{"formula": "bare buckled-dimer Si(100)-p(2×2) + F (16.9 nm⁻²)", "case": "recoil ejection of F from the surface, kick along the outward normal to the F atom, which has 1 F-Si bond to the surface and is outermost, 1.18 nm² cell at 0 K, one trajectory after a recoil of 4.419 eV, the departing fragment being the kicked atoms with any ligands that hung on them, less any that have broken away", "xc": "r²SCAN molecular dynamics", "remark": "may be off, as the trajectory didn't conserve energy well", "decelerating force on the departing fragment at 8.28 fs [eV/Å]": 3.24, "decelerating force on the departing fragment at 18.48 fs [eV/Å]": 4.21, "decelerating force on the departing fragment at 44.38 fs [eV/Å]": -5.30, "decelerating force on the departing fragment at 58.98 fs [eV/Å]": 4.31, "decelerating force on the departing fragment at 129.97 fs [eV/Å]": 0.88, "decelerating force on the departing fragment at 168.86 fs [eV/Å]": 2.87}
{"formula": "(001) surface of monoclinic ZrO₂, bare and reconstructed", "case": "recoil ejection of Zr from the surface, kick along the outward normal to the Zr atom, which has 5 Zr-O bonds to the surface and lies 0.92 Å below the highest atom, 1.07 nm² cell at 0 K, one trajectory after a recoil of 12.57 eV, the departing fragment being the kicked atoms with any ligands that hung on them, less any that have broken away", "xc": "r²SCAN molecular dynamics", "remark": "may be off, as the trajectory didn't conserve energy well", "decelerating force on the departing fragment at 110.25 fs [eV/Å]": 2.88, "decelerating force on the departing fragment at 140.15 fs [eV/Å]": 4.45, "decelerating force on the departing fragment at 174.64 fs [eV/Å]": 2.42, "decelerating force on the departing fragment at 220.82 fs [eV/Å]": 1.86}
{"formula": "F-modified a-InGaZnO₄ (O → 2 F, 7.7 per nm²), initially bare", "case": "recoil ejection of InF from the surface, kick along the outward normal to the group InF as a whole with ligands that it shared with its neighbours, which has 2 In-O, 3 In-F and 1 F-Zn bonds to the surface and whose In lies 1.78 Å below the highest atom, 1.16 nm² cell at 0 K, one trajectory after a recoil of 9.486 eV, the departing fragment being the kicked atoms with any ligands that hung on them, less any that have broken away", "xc": "r²SCAN molecular dynamics", "remark": "may be off, as the trajectory didn't conserve energy well; a learned potential made the glass", "decelerating force on the departing fragment at 15.22 fs [eV/Å]": 4.19, "decelerating force on the departing fragment at 31.8 fs [eV/Å]": 2.85, "decelerating force on the departing fragment at 48.55 fs [eV/Å]": 2.44, "decelerating force on the departing fragment at 66.69 fs [eV/Å]": 2.77, "decelerating force on the departing fragment at 90.94 fs [eV/Å]": 2.41, "decelerating force on the departing fragment at 121.6 fs [eV/Å]": 0.43}
{"formula": "clean Al(111) + 7.3 O/nm²", "case": "recoil ejection of AlO from the surface, AlO with its shared ligands kicked outward normal to the surface, its Al bonded to 8 surface Al and 1 surface O atoms, its O atoms making 2 bonds to surface Al, Al 0.70 Å under the uppermost atom, 0.83 nm², 0 K, one run at 11.66 eV recoil, fragment being the kicked atoms carrying any ligands that held on, minus any that split away", "xc": "r²SCAN molecular dynamics", "decelerating force on the departing fragment at 7.49 fs [eV/Å]": 2.96, "decelerating force on the departing fragment at 15.02 fs [eV/Å]": 3.25, "decelerating force on the departing fragment at 22.64 fs [eV/Å]": 3.57, "decelerating force on the departing fragment at 32.08 fs [eV/Å]": 3.32, "decelerating force on the departing fragment at 43.81 fs [eV/Å]": 2.78, "decelerating force on the departing fragment at 56.53 fs [eV/Å]": 2.73}
{"formula": "amorphous HfO₂ with 6.7 OH per 100 Å², then with 6.7 OH per 100 Å² replaced by Br", "case": "recoil ejection of HfBr2 from the surface, 11.31 eV kick of the HfBr₂ group as a whole away from the surface along its normal, attached through 2 Hf-O and 1 Hf-Br bonds, Hf 2.07 Å below the topmost atom, 1.19 nm² cell at 0 K, one trajectory, fragment = kicked atoms with any co-departing ligands, minus dropped ones", "xc": "r²SCAN molecular dynamics", "remark": "may be off, as the trajectory didn't conserve energy well; a learned potential made the glass", "decelerating force on the departing fragment at 191.23 fs [eV/Å]": 1.09, "decelerating force on the departing fragment at 227.13 fs [eV/Å]": 2.97, "decelerating force on the departing fragment at 262.97 fs [eV/Å]": 4.18, "decelerating force on the departing fragment at 307.73 fs [eV/Å]": 3.22, "decelerating force on the departing fragment at 363.93 fs [eV/Å]": 0.65}
{"formula": "initially bare α-quartz SiO2(0001), closed by siloxane bridges, then modified (added HCl: 7.0 per nm²)", "case": "recoil ejection of HCl from the surface, kick along the outward normal to the group HCl as a whole, which has no covalent bonds to the surface and whose Cl is outermost, 1.44 nm² cell at 0 K, one trajectory after a recoil of 0.1972 eV, the departing fragment being the kicked atoms with any ligands that hung on them, less any that have broken away", "xc": "r²SCAN molecular dynamics", "remark": "may be off, as the trajectory didn't conserve energy well", "decelerating force on the departing fragment at 49.3 fs [eV/Å]": 0.03, "decelerating force on the departing fragment at 100.3 fs [eV/Å]": 0.07, "decelerating force on the departing fragment at 157.3 fs [eV/Å]": 0.09, "decelerating force on the departing fragment at 226.3 fs [eV/Å]": 0.09, "decelerating force on the departing fragment at 314.8 fs [eV/Å]": 0.00, "decelerating force on the departing fragment at 403.3 fs [eV/Å]": -0.06}
{"formula": "MoS₂ monolayer with 8.6 added O atoms/nm²", "case": "recoil ejection of SO from the surface, SO launched outward along the surface normal with 3.075 eV, all its atoms at one velocity, 2 S-O surface bonds, S 3.25 Å below the highest atom, 1.40 nm² cell at 0 K, single run, the outgoing fragment being the kicked atoms with any ligands still hanging on, minus any that broke away", "xc": "r²SCAN molecular dynamics", "remark": "may be off, as the trajectory didn't conserve energy well", "decelerating force on the departing fragment at 146.37 fs [eV/Å]": 0.20, "decelerating force on the departing fragment at 179.37 fs [eV/Å]": -0.65, "decelerating force on the departing fragment at 215.36 fs [eV/Å]": -0.27, "decelerating force on the departing fragment at 263.36 fs [eV/Å]": 0.08, "decelerating force on the departing fragment at 314.36 fs [eV/Å]": 0.54, "decelerating force on the departing fragment at 377.36 fs [eV/Å]": 0.58}
{"formula": "reconstructed β-Si₃N₄(0001) without any termination", "case": "recoil ejection of Si from the surface, kick along the outward normal to the Si atom, which has 3 Si-N bonds to the surface and lies 0.66 Å below the highest atom, 1.50 nm² cell at 0 K, one trajectory after a recoil of 17.81 eV, the departing fragment being the kicked atoms with any ligands that hung on them, less any that have broken away", "xc": "r²SCAN molecular dynamics", "decelerating force on the departing fragment at 4.96 fs [eV/Å]": 5.35, "decelerating force on the departing fragment at 10.27 fs [eV/Å]": 3.15, "decelerating force on the departing fragment at 14.92 fs [eV/Å]": 3.60, "decelerating force on the departing fragment at 20.92 fs [eV/Å]": 5.38, "decelerating force on the departing fragment at 27.77 fs [eV/Å]": 5.35, "decelerating force on the departing fragment at 34.46 fs [eV/Å]": 4.44}